Computed values

a TlBC₄N₄(001) slab [No. 88] was studied in r2SCAN, where its E_surf equals 0.13 J/m².
Experiment gives Li3AsO4 (Pmn21) a formation enthalpy of -1702.4 kJ/mol (298.15 K). Within r2SCAN, beta-Li₃AsO₄ is found to have a formation energy from the elements of -2.09 eV per atom.
Within PBEsol, the niobium beryllium boride Nb₃Be₂B₂ [No. 71] is found to have a mass density of 6.77 g/cm3, an energy above the convex hull of competing phases of 18 meV atom⁻¹ and an electronic density of states at the Fermi level N(E_F) of 0.34 per eV per atom.
MgIrO4 [P2/c] was studied in r2SCAN, where its average surface energy γ_avg of the Wulff particle equals 1.022 J/m², its area fraction of the dominant facet family in the Wulff shape equals 29 %, its flatness of the Wulff polyhedron equals 1.04, its elongation of the equilibrium crystal shape equals 1.37, its ECS sphericity equals 0.91 and its nanoparticle formation energy (size 5 nm) equals -1.368 eV per atom.